Simulation summary

With r2SCAN+rVV10, we obtain for monoclinic C$_{5}$H$_{3}$BrO$_{2}$ (P2$_{1}$/c, monoclinic) an energy separation ΔE to the next valence band of 0.00 eV.
Calculations on monoclinic CsHgAsSe$_{3}$ (P2$_{1}$/c, monoclinic) with r2SCAN+rVV10 yield an energy separation ΔE to the next valence band of 0.00 eV.
Calculations on monoclinic cesium rubidium potassium fluoride (CsRb$_{2}$K$_{3}$F$_{6}$) (C2/m, monoclinic) with DFT-r2SCAN yield an energy separation ΔE to the next valence band of 0.00 eV.
Calculations on tetragonal silver bismuth chromium oxide (AgBiCr$_{2}$O$_{8}$) (I$\bar{4}$, tetragonal) with DFT-r2SCAN yield an energy separation ΔE to the next valence band of 0.08 eV.